Simulation summary

Task: estimate the HSE06 on r2SCAN geometries result for a Ga atom (neighbours O at 1.78, 1.85, 1.86 and 1.88 Å; nearest metal Ga at 3.05 Å; 2.3 Å from the defect) at an O vacancy with two H 3.8 and 4.0 Å away (charge +1; as unbonded H and H on metal; the missing O was bonded to 3 Ga; the metals nearest to the vacant site are Ga at 1.7 Å, Ga at 2.1 Å, Ga at 2.5 Å, Ga at 3.0 Å and Ga at 3.4 Å) in amorphous Ga-Zn-O with Ga:Zn = 5:1 (remark: a learned potential made the glass; this method's Ga and In couplings were 30 to 70% too small in two measured radicals; the isotropic part lacks core polarization; this form is never the stable one in HSE06).
Answer: Ga-69 isotropic HFCC -105 MHz, smallest-magnitude principal component of the ⁶⁹Ga HFC tensor -100 MHz, intermediate-magnitude principal value of the ⁶⁹Ga hyperfine tensor -107 MHz and principal ⁶⁹Ga hyperfine coupling constant of largest magnitude -109 MHz

Q: What does HSE06 on r2SCAN geometries give for the metal with the most spin at an O vacancy (charge +1) in amorphous Ga-Zn-O with Ga:Zn = 1:2 (remark: not checked against measurements; a learned potential made the glass; this method's Ga and In couplings were 30 to 70% too small in two measured radicals; the isotropic part lacks core polarization; such forms are almost never the stable ones; some sites may ionize in a larger cell)?
A: The isotropic ⁶⁹Ga hyperfine coupling, mean over 21 sites where that is Ga is 1775 MHz, the minimum Fermi contact coupling A$_{iso}$ of ⁶⁹Ga over the 21 sites where that is Ga is 799 MHz, the highest isotropic ⁶⁹Ga hyperfine coupling constant among 21 sites where that is Ga is 3778 MHz, the 1σ spread of ⁶⁹Ga A$_{iso}$ over 21 sites where that metal is Ga is 687 MHz and the isotropic ⁶⁹Ga hyperfine coupling (mean over the 16 sites where it's bonded to 3 O) is 1737 MHz.

Q: What does HSE06 on r2SCAN geometries give for a Ga atom (neighbours O at 1.85, 1.85 and 1.88 Å; nearest metal Zn at 2.69 Å; 1.83 Å from the defect) with the most spin in its sphere at an O vacancy holding one H (charge 0; as H on metal; the missing O was bonded to 1 Ga and 3 Zn; nearest metals Zn at 1.6 Å, Ga at 1.8 Å, Zn at 2.2 Å, Zn at 2.7 Å and Zn at 3.5 Å) in amorphous oxide with a metal composition of In:Ga:Zn = 1:3:6 (remark: not checked against measurements; a learned potential made the glass; this method's Ga and In couplings were 30 to 70% too small in two measured radicals; the isotropic part lacks core polarization; this form is never the stable one in HSE06)?
A: The Ga-69 isotropic HFCC is 1530 MHz, the smallest-magnitude principal component of the ⁶⁹Ga HFC tensor is 1460 MHz, the intermediate-magnitude principal value of the ⁶⁹Ga hyperfine tensor is 1464 MHz and the principal ⁶⁹Ga hyperfine coupling constant of largest magnitude is 1665 MHz.

Q: What does r2SCAN give for a Ga atom (neighbours O at 1.82, 1.86 and 1.87 Å; nearest metal Zn at 2.97 Å; 1.9 Å from the defect) with the most spin in its sphere at an O vacancy holding one H (charge 0; as H on metal; the missing O was bonded to 1 In, 2 Ga and 1 Zn; nearest metals Ga at 1.9 Å, Zn at 2.1 Å, Ga at 2.5 Å, In at 2.7 Å and Ga at 3.3 Å) in amorphous oxide with a metal composition of In:Ga:Zn = 2:3:1 (remark: not checked against measurements; a learned potential made the glass; it may ionize in a larger cell; this method's Ga and In couplings were 30 to 70% too small in two measured radicals; the isotropic part lacks core polarization; this form is never the stable one in HSE06)?
A: The Ga-69 isotropic HFCC is 1504 MHz, the smallest-magnitude principal component of the ⁶⁹Ga HFC tensor is 1456 MHz, the intermediate-magnitude principal value of the ⁶⁹Ga hyperfine tensor is 1461 MHz and the principal ⁶⁹Ga hyperfine coupling constant of largest magnitude is 1594 MHz.